Simulation summary

1. Th3NbC4 in Pm-3m, #221: r2SCAN+rVV10 crystal density 10.21 g/cm³, formation energy with respect to competing phases 262 meV per atom, atomisation energy per atom 7.31 eV per atom, DOS at E_F 0.46 per eV per atom
2. CuAu-type In0.5Ga0.5As: LAK computed electronic band gap from the Lebeda–Aschebrock–Kümmel (LAK) meta-GGA 0.73 eV; vs expt.: In0.5Ga0.5As (alloy): band gap = 0.8 eV (polycrystal, 100 K, direct, n = 5e16 to 2.5e18 cm-3, photoconductivity)
3. Heusler Cu2TiIn, (110)-oriented surface: RPBE E_ads(H) from RPBE -0.49 eV
4. Y3PtGe2 in Pnma, (201) surface: r2SCAN meta-GGA workfunction 3.2 eV
5. Cu2CdGeTeS3 in Cm, #8: r2SCAN+rVV10 formation energy from the elements -0.4 eV per atom
6. Pd7Se2 in P2_1/c, #14: r2SCAN meta-GGA net magnetic moment μ 0.0 Bohr magnetons per atom
7. cubic MgO2: r2SCAN meta-GGA volume 9 Å³ per atom
8. Ti5N2 in C2/c, #15, (31-1)-oriented surface: DFT (PBEsol) workfunction 3.1 eV